DFT results

hybrid DFT (HSE06) gives CoSb2-type IrN2 a calculated smallest direct gap of 1.77 eV and a calculated band gap with SOC of 1.13 eV.
vdW-DF-cx predicts that monoclinic Ga(TeO3)(OH) [P21/m] has an average volume per atom of 12 Å^3/atom.
DFT (r2SCAN) predicts that AgIn15Sn16O56 [R-3m] has a ΔEf of -1.7 eV atom⁻¹.
DFT (r2SCAN) gives triclinic Cs5In(CN2)3 (0 1 0) [P1] a surface energy of 0.2 J m⁻².
DFT (r2SCAN) predicts that rhombohedral Zr11N12 (0001) [R-3m] has a work function Φ of 5.5 eV.
DFT (r2SCAN) gives the (001) surface of Ba3AgPb3 [C2/m] a surface energy of 0.4 J m⁻².
DFT (r2SCAN) predicts that monoclinic NbMo3Co4Si4 [C2] has a magnetic moment of 0.3 μB/atom.
r2SCAN+rVV10 gives cubic In4GeTe4 [Pa-3] a K0 of 28 GPa.
DFT (r2SCAN) predicts that orthorhombic Fe3RuOs4 [Amm2] has a K0 of 286 GPa.
hybrid DFT (HSE06) predicts that monoclinic GdV3O6 [C2/m] has a calculated band gap Eg of 2.4 eV.
r2SCAN+rVV10 predicts that Pd7Bi8 [P-3m1] has a K0 of 93 GPa.
r2SCAN+rVV10 predicts that tetragonal InGa2AlAs4 [I-42m] has an elastic shear modulus of 41 GPa and a Young's modulus E of 103 GPa.